Calculated properties

bare Ru(0001) slab, C atom (bonded to H and 2 N, and to Ru of the surface) of intact adsorbed imidazole, coverage 0.99 per nm² by r²SCAN ΔSCF on r²SCAN+rVV10 geometries (remark: its lab check passed, but had no case like this) → core-level C 1s binding energy (from the Fermi level, calibrated to one measured line) 285.85 eV
bare (0001) surface of α-Al2O3, C atom (bonded to H and 2 C; C-C 1.40 to 1.41 Å; one of 2 alike) of intact adsorbed ZrCp(NMe2)3, coverage 0.73 per nm² by r²SCAN ΔSCF on r²SCAN+rVV10 geometries (remark: its lab check passed, but had no case like this; partly dissociated, with a bond stretched by over 18%; at best metastable, as a reacted form is lower) → core-level C 1s binding energy (from the vacuum level of the adsorbate-free surface, calibrated to one measured line) 289.46 eV
bare Mo(110) slab, C atom (bonded to O and 2 C, and to Mo of the surface) of intact adsorbed acetone, coverage 0.89 per nm² by PBEsol ΔSCF on r²SCAN+rVV10 geometries → core-level C 1s binding energy (from the Fermi level, calibrated to one measured line) 285.27 eV
gaseous 2,4-dimethyl-1,3-pentadiene (Hdmpd), C atom (bonded to 3 H and C; the lower in binding energy of 2 such; one of 2 alike), isolated molecule by r²SCAN ΔSCF on r²SCAN+rVV10 geometries → core-level C 1s binding energy (from the vacuum level, calibrated to one measured line) 290.45 eV, core-level C 1s binding-energy shift (relative to C bonded to 4 H in gaseous CH4) -0.39 eV, initial-state part of the C 1s shift (relative to C bonded to 4 H in gaseous CH4) 0.34 eV, final-state (screening) part of the C 1s shift (relative to C bonded to 4 H in gaseous CH4) -0.73 eV